gaseous TeF4, name: tellurium tetrafluoride by binary-encounter-Bethe (BEB) theory on G0W0 levels//ωB97X-D3(BJ) (remark: not checked against measurements) -> total electron-impact ionization cross section Q_ion(200 eV) 7.55 Å², total electron-impact ionization cross section Q_ion(500 eV) 4.94 Å², total electron-impact ionization cross section Q_ion(1000 eV) 3.13 Å²
4H-SiC, antisite Si on the C sublattice next to Ti replacing Si, 4H polytype, charge +3, spin 1/2, on the quasi-cubic site of C and the quasi-cubic site of Si, about Cs symmetry, nucleus: Si with 4 C at 1.88 to 1.91 Å, 5.08 Å from the atom with the most spin, mean of 2 alike by HSE06 hybrid DFT (remark: the ground state is unsure; the isotropic part lacks core polarization) -> ²⁹Si principal hyperfine coupling constant (smallest in magnitude) -10.4 MHz, intermediate-magnitude principal value of the ²⁹Si hyperfine tensor -10.8 MHz, silicon-29 hyperfine interaction along the principal axis of strongest coupling -17.7 MHz
diamond cubic Si, interstitial N atom next to an interstitial O atom, N↑ − N↓ equivalent to 1 μB at q = 0 and 0 μB at q = -1 by DD-r2SCAN (remark: one charge is never the lowest (negative U)) -> ΔQ in the one-dimensional configuration coordinate diagram (0/-1) 2.30 amu^½ Å, largest atomic displacement between the 0 and -1 charge states 0.29 angstrom
amorphous In-Ga-Zn oxide (In:Ga:Zn = 1:4:1), Ga atom (bonded to 4 O; 3.57 Å from the defect) at an O vacancy (charge 0; the missing O was bonded to 3 Ga; nearest metals Ga at 1.5 Å, Ga at 1.6 Å, Ga at 2.6 Å, Ga at 3.5 Å and Zn at 3.5 Å) by r2SCAN meta-GGA (remark: such values missed their lab check; a learned potential made the glass; the sign means little, as η is near 1) -> ⁷¹Ga C_Q -13.2 MHz, EFG asymmetry parameter η 0.97
Y at the Σ5 (310)[001] symmetric tilt grain boundary in bcc Mo, one solute atom per 0.78 nm² by r2SCAN meta-GGA (remark: this method missed its lab check) -> segregation energy at the most stable site, relative to a substitutional site in bulk Mo (negative = favorable segregation) -1.09 eV
chlorine-doped rutile GeO2 (P42/mnm), 1.04% O-site substitution, 7.5×10²⁰ cm⁻³, neutral dopants on a regular lattice, r2SCAN cell of the dopant-free crystal, SOC off by TASK on r2SCAN geometries (remark: not checked against measurements) -> VBM shift upon doping, with host-core alignment -0.015 eV, Bloch character retained by the valence band edge 98 %, Cl share of the VB edge 0.7 %, dopant-induced CB edge shift (host-core reference) -0.036 eV, retained spectral weight at the conduction band minimum (CBM) 98 %, Cl share of the CB edge 0.8 %
C-type (bixbyite) In2O3(111) without adsorbates, Hf atom (bonded to 4 N, and to O of the surface) of intact adsorbed Hf(NMe2)4, θ = 0.56 nm⁻² by r2SCAN on r2SCAN+rVV10 geometries -> ground-state partial charge on Hf from Bader analysis 2.39 e, Q_Bader of Hf (final state, incl. core-hole charge) 2.38 e, change in adsorbate Bader electron population from the ground state to the core-hole state (overestimates electron transfer) 0.24
amorphous In-Ga-Zn oxide (In:Ga:Zn = 5:1:6), Zn atom (bonded to 4 O; 3.85 Å from the defect) at interstitial H (charge -1; as a hydroxyl; nearest metals Zn at 2.3 Å, Zn at 2.4 Å, Zn at 2.5 Å, In at 2.9 Å and Zn at 2.9 Å) by HSE06 on r2SCAN geometries (remark: such values missed their lab check; a learned potential made the glass; it may ionize in a larger cell; metals trap two of the electrons, and in HSE06 such forms are almost never as stable as charge +1; includes a lasting rearrangement of the glass) -> ⁶⁷Zn C_Q 20.8 MHz